[optPBE-vdW] FeCo4 (space group P-6m2) (remark: doubtful: it includes the strain energy of another functional's geometry): formation energy = 0.1 eV atom⁻¹
[DFT (r2SCAN)] Pt₃Rh (space group P4/mmm): formation energy = 0.0 eV atom⁻¹
[DFT (PBEsol)] Ga₂Ni₂ScLa (space group P3̄m1): formation energy = -0.6 eV atom⁻¹
[DFT (r2SCAN)] Au₂PtMg₃ (space group P4/mmm): formation energy = -0.7 eV atom⁻¹
[DFT (r2SCAN)] Rb5Cl4I (space group C2/m): formation energy = -2.1 eV atom⁻¹
[DFT (PBEsol)] Cd₂OS (space group Pmmn): formation energy = -0.8 eV atom⁻¹
[DFT (LDA)] BaPdAg2Ga4 (space group R-3m) (remark: doubtful: it includes the strain energy of another functional's geometry): formation energy = -0.3 eV atom⁻¹
[HSE06+D3(BJ)] TiHf₂Se₄Te₂ (space group C2/m) (remark: doubtful: it includes the strain energy of another functional's geometry): formation energy = -1.2 eV atom⁻¹
[MACE-MPA-0 (machine-learned potential)] SrPd2As4 (space group I4/mmm): formation energy = -0.4 eV atom⁻¹
[vdW-DF-cx] PdLaGeP (space group P4/nmm) (remark: doubtful: it includes the strain energy of another functional's geometry): formation energy = -0.9 eV atom⁻¹
[DFT (LDA)] ordered PbS₀.₇₅Se₀.₂₅ (space group P2₁/m) (remark: doubtful: it includes the strain energy of another functional's geometry): formation energy = -0.6 eV atom⁻¹
[PET-MAD-S 1.6 (machine-learned potential)] InAg₂BaSe₄ (space group I4̄2m): formation energy = -0.9 eV atom⁻¹
[DFT (LDA)] Sn₂CdZnS₂Cl₄ (space group C2/m) (remark: doubtful: it includes the strain energy of another functional's geometry): formation energy = -1.0 eV atom⁻¹
[r2SCAN+rVV10] Co₆V₇ (space group R3̄m): formation energy = -0.1 eV atom⁻¹
[MS0] Mg7In2 (space group P-31m) (remark: doubtful: it includes the strain energy of another functional's geometry): formation energy = -0.1 eV atom⁻¹
[DFT (r2SCAN)] MgHgCdO₃ (space group Cc): formation energy = -1.5 eV atom⁻¹
[BEEF-vdW] Au₈PdAgSr₂ (space group P6̄m2) (remark: doubtful: it includes the strain energy of another functional's geometry): formation energy = -0.4 eV atom⁻¹
[HSE06+D3(BJ)] InSbSSe₂ (space group P3m1) (remark: doubtful: it includes the strain energy of another functional's geometry): formation energy = -0.5 eV atom⁻¹
[DFT (PBEsol)] ZrIn₃TlTe₄ (space group P1̄): formation energy = -0.4 eV atom⁻¹
[DFT (r2SCAN)] Bi₂KRbO₄ (space group C2): formation energy = -1.5 eV atom⁻¹
[N12] Zn₃Pt₁₂V (space group P4/mmm): formation energy = -0.4 eV atom⁻¹
[OFR2] Zn6Se4TeS (space group C222): formation energy = -0.7 eV atom⁻¹
[DFT (LDA)] ScSb₅Se₃Te₆ (space group Cm) (remark: doubtful: it includes the strain energy of another functional's geometry): formation energy = -0.4 eV atom⁻¹
[DFT (r2SCAN)] Pd₆Y₂B (space group R3̄m): formation energy = -0.9 eV atom⁻¹
[DFT (LDA)] Rb2Li2ThO4 (space group C2/m) (remark: doubtful: it includes the strain energy of another functional's geometry): formation energy = -2.6 eV atom⁻¹
[DFT (PBEsol)] InMg₂NaSe₄ (space group Ama2): formation energy = -1.0 eV atom⁻¹
[DFT (r2SCAN)] VNi8 (space group I4/mmm): formation energy = -0.1 eV atom⁻¹
[hybrid DFT (HSE06)] Ca3RhCu (space group Pmmn) (remark: doubtful: it includes the strain energy of another functional's geometry): formation energy = -0.2 eV atom⁻¹
[hybrid DFT (HSE06)] In₄Sc₄Y₅ (space group I4/m) (remark: doubtful: it includes the strain energy of another functional's geometry): formation energy = -0.4 eV atom⁻¹
[r2SCAN+SOC] InCu₃ (space group I4/mmm) (remark: doubtful: it includes the strain energy of another functional's geometry): formation energy = 0.0 eV atom⁻¹
[r2SCAN+SOC] Ba2Al (space group P-62m): formation energy = -0.1 eV atom⁻¹
[PET-MAD-S 1.6 (machine-learned potential)] GaInZnRh₄Ti (space group I4̄m2): formation energy = -0.7 eV atom⁻¹